{"compound": "InGaZnO4 in the amorphous state", "system": "O atom (bonded to 1 In and 2 Ga; 3.06 Å from the defect) at interstitial H (charge -1; as H on metal; nearest metals Ga at 1.9 Å, In at 1.9 Å, Ga at 3.2 Å, Ga at 3.2 Å and Ga at 3.4 Å)", "method": "r2SCAN", "remark": "not checked against measurements; a learned potential made the glass; usually not the lowest form at this charge; includes a lasting rearrangement of the glass; without the cell's charged background, about 0.2 eV higher per unit of positive charge; with the core hole its sign may differ", "initial-state O 1s core-level binding energy shift relative to the O average in the defect-free film [eV]": 0.45, "defect-induced initial-state shift in the O 1s binding energy of the same atom [eV]": -0.10}
{"compound": "hydroxylated α-cristobalite SiO2(101) (single silanols, 4.9 OH/nm²)", "system": "O atom (in a molecule with no bond to the surface; bonded to C and Si; one of 2 alike) of intact adsorbed (3-aminopropyl)triethoxysilane, areal coverage of 0.61 per square nanometer", "method": "r2SCAN on r2SCAN+rVV10 geometries", "net Bader charge of the oxygen atom in the ground state [e]": -1.41, "Bader charge of O with the core hole (hole charge included) [e]": -0.79, "increase in the adsorbate's Bader electron population with the core hole (an overestimate of the charge transfer)": 0.05}